Computed values

monoclinic Sc$_{2}$Tl$_{3}$SbSe$_{6}$ (space group #12) by r2SCAN+rVV10 => computed least direct gap with spin-orbit coupling 1.08 eV
Na2Cd2PoO6 (space group C2/m) by DFT-r2SCAN => computed least direct gap with spin-orbit coupling 1.30 eV
rhombohedral ScTlRb$_{2}$F$_{6}$ (space group #148) by DFT-r2SCAN => computed least direct gap with spin-orbit coupling 5.11 eV
monoclinic Hf$_{2}$LiK$_{3}$Te$_{6}$ (space group #12) by r2SCAN+rVV10 => computed least direct gap with spin-orbit coupling 1.21 eV
CdSb2 (space group I4122) by r2SCAN+rVV10 => computed least direct gap with spin-orbit coupling 0.42 eV
tetragonal Bi$_{2}$Ni$_{4}$Zr$_{3}$Sb$_{2}$ (space group #121) by DFT-r2SCAN => computed least direct gap with spin-orbit coupling 1.13 eV
monoclinic Au$_{2}$Na$_{3}$KSb$_{2}$ (space group #6) by r2SCAN+rVV10 => computed least direct gap with spin-orbit coupling 0.74 eV
orthorhombic Lu$_{2}$BaTe$_{4}$ (space group #62) by r2SCAN+rVV10 => computed least direct gap with spin-orbit coupling 0.76 eV